{"formula": "layered hexagonal phase of AlN with a scandium cation fraction of 25%, constrained to stay flat", "case": "wz (0001) in-plane lattice, ε_∥ = -1%, 1 SQS, Al36Sc12N48", "xc": "PBEsol", "remark": "not checked against measurements", "lattice constant a [Å]": 3.194, "lattice constant c [Å]": 4.493}
{"formula": "ZrO2 in the orthorhombic Pbcn structure with 37.5% Sn substitution on the cation sublattice", "case": "zero pressure, one Zr20Sn12O64 SQS", "xc": "HSE06 on r2SCAN+rVV10 geometries", "remark": "not checked against measurements; the monoclinic phase is strongly distorted", "energy relative to the monoclinic phase [meV per formula unit]": -16.5}
{"formula": "LaPd2Ga2", "sg": "P4/nmm, tetragonal", "case": "cell and coordinates from the r²SCAN meta-GGA", "xc": "r2SCAN + spin-orbit coupling", "remark": "a lower, magnetic state may exist", "mean Fermi velocity [×10⁵ m/s]": 5.00}
{"formula": "aqueous half-reaction [V(OH)(H2O)5]²⁺ + e⁻ ⇌ [V(OH)(H2O)5]⁺", "xc": "r2SCAN-D4/SMD//B3LYP-D4 with no outer waters and a literature proton hydration energy", "remark": "the same calculation in ωB97M-V/SMD missed its lab check; the method's mean absolute error on like measurements is 0.26 V", "standard reduction potential vs SHE [V]": -0.74}
{"formula": "gaseous [InH2Et]2", "xc": "PBE0-D3(BJ)", "shortest In-H distance (centre to ligand) [Å]": 1.714, "longest In-H distance (centre to ligand) [Å]": 1.955, "In-C distance (centre to ligand) [Å]": 2.156, "intrinsic atomic orbital charge on the central In [e]": 0.60, "Bader charge on the central In [e]": 1.13, "distance between the two central atoms [Å]": 2.967}
{"formula": "R-type (parallel) bilayer InSe sliding from the AbbA BccB state to the AbbA CaaC state", "case": "biaxial strain ε = -2%, site order: bottom to top, uppercase = anion", "xc": "optB86b-vdW", "remark": "not checked against measurements; sensitive to the choice of valence shells", "energy of a shear domain wall (Frenkel-Kontorova model) [eV/nm]": 0.616, "energy of a tensile domain wall (Frenkel-Kontorova model) [eV/nm]": 1.050, "width of a tensile domain wall (Frenkel-Kontorova model) [nm]": 6.09}
{"formula": "H loss from Si2H6* to give SiH3SiH2* and H* on the Si-terminated (210) facet of TiSi (axis convention b < c < a)", "xc": "RPBE//rev-vdW-DF2", "remark": "the barrier may be far too high, as the path may not begin at the reactant's lowest pose", "energy of the transition state relative to the gas-phase reactant [eV]": -0.36}
{"formula": "α-cristobalite SiO2(101) with 4.9 single silanols per nm²", "case": "Hf atom (in C6H21HfN3O4Ta; bonded to 3 N and O) of the adsorbed product of the step Ta-O-H* + Hf(NMe2)4 → Ta-O-Hf(NMe2)3* + HNMe2 (earlier: TaCl5 binds at O-H and loses Cl as HCl, then H2O replaces the grafted group's Cl with OH, releasing HCl (four times)), coverage 0.61 per nm²", "xc": "HSE06 ΔSCF on r2SCAN+rVV10 geometries", "remark": "not checked against measurements; the product may have lower forms; less sure for a transition metal in a compound", "core-level Hf 4f7/2 binding-energy shift (relative to Hf bonded to 4 N in gaseous Hf(NMe2)4) [eV]": 0.44}
{"formula": "H-terminated Si(110) (one H per top Si atom) with 1.6 HF per nm² adsorbed", "case": "periodic surface cell, 1.25 nm² in area", "xc": "HSE06//r2SCAN+rVV10", "remark": "a rebuilt layer, which a real surface needn't reach; r2SCAN+rVV10 missed its lab check on level shifts", "shift of the vacuum level from the unmodified surface (against the potential deep in the slab) [eV]": 0.40}
{"formula": "substitutional Sn on one Al site 4.7 Å below the Al-terminated θ-CuAl2(001) surface", "xc": "r2SCAN+rVV10 on rescaled rev-vdW-DF2 geometries", "remark": "the same calculation in rev-vdW-DF2 missed its lab check on pure metals", "substitution energy (Sn taken from solid α-Sn, Al returned to solid Al) [eV]": 0.90}
{"formula": "gaseous NbF5", "case": "name: niobium pentafluoride", "xc": "ωB97M-V//ωB97X-D3(BJ)", "Nb 4d share of the extra electron's orbital in the relaxed anion [%]": 68, "F 2p share of the extra electron's orbital in the relaxed anion [%]": 22, "share of the extra electron's orbital in the relaxed anion that lies outside the free atoms' occupied shells [%]": 10, "root-mean-square radius of the extra electron's orbital in the relaxed anion [Å]": 1.3}
{"formula": "antiphase boundary on (0 0 1) with displacement vector 1/2[1 -1 0] in L12 Al3Sc", "xc": "r²SCAN", "radius of the largest interstitial hole, to the nearest nucleus [Å]": 2.05}
{"formula": "aqueous conversion of [In(NCS)(H2O)5]²⁺ (octahedral, singlet, ligand bound by 1 N) to [In(NCS)(H2O)6]²⁺ (pentagonal bipyramidal, singlet, ligand bound by 1 N)", "case": "balanced by liquid water; ligand, in any protonation state: thiocyanate", "xc": "PBE0-D3(BJ)/SMD//B3LYP-D4 with no outer waters", "remark": "not checked against measurements", "standard Gibbs energy change at 25 °C [kJ/mol]": 24.8}
{"formula": "Ge dangling bond with three Ge back-bonds in the near-interface region of Ge(001) covered by GeO2", "case": "0.9 Å into the Ge from interface 1, total charge 0, reaction: Ge• + HF → Ge-F + H", "xc": "r²SCAN", "remark": "one path at one site in one model; may include a change elsewhere in the stack; not checked against measurements", "energy of the initial state relative to the neutral dangling bond alone and HF in the gas [eV]": -0.32, "reaction energy from separated reactants to separated products [eV]": 1.58}
{"formula": "O vacancy with two H inside, in amorphous InGaZnO (cation ratio In:Ga:Zn = 2:1:2)", "case": "site-averaged value", "xc": "r²SCAN", "remark": "a learned potential made the glass; not checked against measurements; the RPA puts such levels lower in energy", "transition level below conduction band (+2/0) [eV]": -0.90, "transition level below conduction band (+2/0, after any downhill hop at each charge) [eV]": -0.79}
{"formula": "SiCl2F* dissociation into SiCl2* and F* on the Si-terminated C49-TiSi2(021) surface (a < c < b)", "xc": "r2SCAN+rVV10//rev-vdW-DF2", "remark": "the same calculation in rev-vdW-DF2 missed its lab check", "activation barrier from the adsorbed reactant [eV]": 0.97}
{"formula": "amorphous Si3N4, surface groups: 4.3 NH2/nm² + 4.3 NH/nm²", "case": "reaction N-H* + Hf(MeCp)2Me(OMe) → N-Hf(MeCp)2Me* + MeOH (Hf(MeCp)2Me(OMe) = methoxo(methyl)bis(methylcyclopentadienyl)hafnium), 1.16 nm² of surface per supercell", "xc": "r2SCAN+rVV10", "remark": "not checked against measurements; its edge-sharing tetrahedra may be unusually reactive; one patch of a glass that a learned potential made; the slab has a lower form", "reaction energy (from the separated reactants to the adsorbed products) [eV]": -0.44, "reaction energy (from the separated reactants to the separated products) [eV]": -0.12, "desorption energy of the gaseous product [eV]": 0.32}
{"formula": "monoclinic ZrO2", "sg": "P2_1/c, monoclinic", "case": "Sn incorporated on the Zr sublattice (SnZr), charge -2, atom: O with 2 Zr at 1.99 to 2.10 Å and 1 Sn at 2.17 Å, 2.2 Å from the defect", "xc": "r2SCAN ΔSCF", "remark": "such values missed their lab check", "core-level O 1s binding-energy shift (relative to the same site in the perfect crystal) [eV]": -0.71, "core-level O 1s binding-energy shift (relative to the mean over O's sites in the perfect crystal) [eV]": -0.93, "initial-state part of the O 1s shift (relative to the same site in the perfect crystal) [eV]": -0.57, "final-state (screening) part of the O 1s shift (relative to the same site in the perfect crystal) [eV]": -0.14}
{"formula": "bond scission of adsorbed RhO2 that gives RhO* and O* on rhodium (111)", "xc": "harmonic transition-state theory on RPBE//rev-vdW-DF2", "log10 of the forward rate constant in s⁻¹ (200 °C)": 10.6, "log10 of the forward rate constant in s⁻¹ (300 °C)": 11.0, "log10 of the forward rate constant in s⁻¹ (400 °C)": 11.3, "log10 of the backward rate constant in s⁻¹ (300 °C, per site at unit coverages)": 11.5}
{"formula": "perovskite-type CaTiO3", "case": "(111) film clamped to the lattice of SrRuO3, space group Pc", "xc": "HSE06 on r2SCAN+rVV10 geometries", "remark": "not checked against measurements", "theoretical band gap [eV]": 4.1}
{"formula": "ZrO2 in the polar orthorhombic Pca2_1 structure with Y replacing 12.5% and Ge replacing 6.25% of the cations, charge-balanced by vacancies on 3.12% of the O sites", "case": "zero pressure, one Zr26Y4Ge2O62 SQS", "xc": "LDA", "remark": "not checked against measurements; the polar phase is strongly distorted", "Hill bulk modulus [GPa]": 198, "Hill shear modulus [GPa]": 82}
{"formula": "CH3CCC(CH3)O adsorbed on Al-terminated RuAl(100)", "xc": "rev-vdW-DF2", "shortest bond from adsorbate C to surface Al [Å]": 2.03, "shortest bond from adsorbate O to surface Al [Å]": 1.82, "longest C-C bond length within the adsorbate [Å]": 1.51, "C-O bond length within the adsorbate [Å]": 1.36}
{"formula": "Mo (110), bare", "case": "Mo(CO)6 adsorbed on a full inhibitor layer of butyl(dimethylamino)dimethylsilane (bound by SiMe2(nBu)(NMe2) → SiC8H20N* + ½ H2; 2.0 per nm²), less one molecule per cell,, surface cell area 1.54 nm², p = 10 Pa", "xc": "transition-state theory on r2SCAN+rVV10", "remark": "not checked against measurements; with estimated vibrations", "log10 of the equilibrium fractional coverage by the intact molecule, ignoring reactions (250 °C)": -10.3}
{"formula": "gas-phase reaction Al(OEt)3 → AlH(OEt)2 + MeCHO", "xc": "ωB97M(2)//PBE0-D3(BJ)", "remark": "not checked against measurements; the saddle lies below the separated products", "activation enthalpy at 298 K (one step) [kJ/mol]": 165.7}